Calculated properties

We ran r²SCAN on Ag on Si's site in RuSi (Pm-3m) and found that its partial charge on silver from Bader analysis is -0.01 e, its Ag magnetic moment is 0 μB, its relaxation volume is 4.7 Å³, its shortest silver-ruthenium distance is 2.64 angstrom and its shortest silver-silicon distance is 2.89 angstrom.
When the band of the bend of CH bonded to two C and two Mo (mixed with the C-C stretch of CH bonded to two C and two Mo; the 6th highest in wavenumber of 7 such; 4 modes per cell) at the reacting site before the step C5H5* + H* → CpH (earlier: CpH dissociates at a bond to H) on bare Mo(110) (1.1 nm² cell) is calculated with r2SCAN+rVV10 (remark: such values missed their lab check in r2SCAN+rVV10), the intensity-weighted centroid of the harmonic frequencies is 899 cm^-1.
We ran HSE06 on r2SCAN geometries on a Ga atom (bonded to 5 O; 3.97 Å from the defect) at an O vacancy holding one H (charge -1; as H on metal; the missing O was bonded to 3 In; nearest metals In at 1.8 Å, In at 2.3 Å, In at 2.5 Å, Zn at 2.9 Å and Ga at 3.0 Å) in a-In–Ga–Zn–O with cation ratio In:Ga:Zn = 2:3:1 (remark: such values missed their lab check; a learned potential made the glass; metals trap two of the electrons, and in HSE06 such forms are almost never as stable as charge +1) and found that its ⁷¹Ga quadrupole coupling constant (C_Q) is -9.1 MHz.
We ran r2SCAN+rVV10 on the reaction OH* + EtOH → OEt* + H2O (surface group's replacement) on hydroxylated (010) surface of β-Ga2O3 with terminal and bridging OH densities of 5.8 and 5.8 nm⁻², respectively (1.37 nm² simulation cell) (remark: not checked against measurements; the barrier may be largely the molecule's release from another site) and found that its activation energy from the adsorbed state is 0.74 eV, its transition-state energy relative to the separated reactants is -0.37 eV, its reverse barrier height with respect to the products in their adsorbed state is 0.34 eV and its overall activation energy, largest rise from any state to a later one, with desorption included is 1.03 eV.
We ran r2SCAN on HSE06 geometries on substitutional C on the O site next to substitutional Al on the Hf site (C_{O}–Al_{Hf}) in ordered Hf0.5Zr0.5O2 (Pc, no. 7) (polar orthorhombic phase, Hf and Zr in alternate (001) planes, charge 0, spin 1/2, on the O site with 2 Hf and 1 Zr at a mean 2.11 Å, about C1 symmetry, nucleus: Zr with 7 O at 2.03 to 2.78 Å and 1 C at 2.31 Å, 2.31 Å from the atom with the most spin) (remark: the isotropic part is numerically unsure by about 3 MHz; the isotropic part lacks core polarization; in a test radical the isotropic part was over 25% off the all-electron value) and found that its ⁹¹Zr isotropic hyperfine coupling constant is 14.9 MHz.
When an O atom (bonded to 1 In and 2 Ga; 3.54 Å from the defect) at an O vacancy (charge 0; the missing O was bonded to 2 In and 1 Ga; nearest metals In at 1.8 Å, Ga at 1.8 Å, In at 2.5 Å, Ga at 3.6 Å and Ga at 3.6 Å) in amorphous In-Ga oxide (In:Ga = 1:2) is calculated with r²SCAN (remark: such values missed their lab check; a learned potential made the glass), the ¹⁷O quadrupolar coupling constant C_Q is 4.90 MHz and the EFG tensor asymmetry is 0.35.
When an O atom (bonded to 3 In and 1 Ga; 3.71 Å from the defect) at interstitial H (charge -1; as a hydroxyl; nearest metals In at 2.5 Å, In at 2.5 Å, In at 2.6 Å, In at 2.8 Å and In at 3.2 Å) in amorphous oxide of In and Ga in the atomic ratio 3:1 is calculated with LAK on r2SCAN geometries (remark: such values missed their lab check; a learned potential made the glass; metals trap two of the electrons, and in HSE06 such forms are almost never as stable as charge +1; includes a lasting rearrangement of the glass), the ¹⁷O quadrupolar coupling constant C_Q is 3.41 MHz.
We ran LC-ωPBE-D3(BJ)/SMD//B3LYP-D4 on aqueous-phase scission of the silicon–germanium bond in Si(OH)2F-GeH3 (a molecular model for SiGe) by the HF2⁻ ion (plus 3 explicit H2O, etchant conc. 1 M, proceeding associatively) (remark: this method missed its lab check; ωB97M-V's barriers for Ge and SiGe are far above those from measured etch rates) and found that its effective activation Gibbs energy at 25 °C (maximum rise above the lowest preceding minimum, reactants included) is 68.9 kJ/mol and its log10(k_Eyring/s⁻¹) per bond at 25 °C with 1 mol/L etchant is 0.7.
We ran LDA on indium-doped GaN, hexagonal BN-like polymorph with planarity enforced, 8.33% cation-site doping (+3% biaxial strain relative to the wurtzite phase's (0001) plane, one Ga44In4N48 SQS cell) (remark: not checked against measurements) and found that its a is 3.277 angstrom and its cell length c is 4.788 angstrom.
When an ordered monolayer of the thiol C6H5F9S (R-SH → RS* + ½ H2, R = 1H,1H,2H,2H-perfluorohexyl) on bare Au(111) substrate (areal density 2.29 nm⁻², 1-molecule supercell) is calculated with optB88-vdW on rev-vdW-DF2 geometries (remark: not checked against measurements; noisy by about 0.05 eV; without the herringbone reconstruction), the bare-substrate work function is 5.50 eV.
When a metal with a share of the trapped electrons at interstitial H (charge -1; with two electrons trapped on metals) in amorphous oxide of In and Zn in the atomic ratio 1:2 is calculated with r²SCAN (remark: such values missed their lab check, which had only other elements; a learned potential made the glass; most sites may ionize in a larger cell; most sites include a lasting rearrangement of the glass; most sites are probably less stable than at charge +1), the average magnitude of C_Q = e²qQ/h for ¹¹⁵In over 32 sites where the species is In is 274 MHz, the ¹¹⁵In nuclear quadrupole coupling constant C_Q (absolute value, minimum over 32 indium sites) is 103 MHz, the unsigned quadrupolar coupling C_Q of the ¹¹⁵In nucleus, greatest value among 32 sites where the species is In is 501 MHz, the spread (1 s.d.) in the absolute value of the nuclear quadrupole coupling constant C_Q of ¹¹⁵In among 32 sites where the atom is indium is 100 MHz, the mean abs(C_Q) of ¹¹⁵In bonded to 3 O (12 sites) is 341 MHz and the mean abs(C_Q) of ¹¹⁵In bonded to 4 O (16 sites) is 258 MHz.
We ran LAK on r2SCAN geometries on an O atom (bonded to 1 Ga and 3 Zn; 3.76 Å from the defect) at interstitial H (charge -1; as a hydroxyl; nearest metals Zn at 2.4 Å, Ga at 2.4 Å, In at 2.6 Å, In at 2.8 Å and Zn at 3.0 Å) in a-In–Ga–Zn–O with cation ratio In:Ga:Zn = 2:1:3 (remark: such values missed their lab check; a learned potential made the glass; metals trap two of the electrons, and in HSE06 such forms are almost never as stable as charge +1) and found that its ¹⁷O quadrupolar coupling constant C_Q is 4.12 MHz.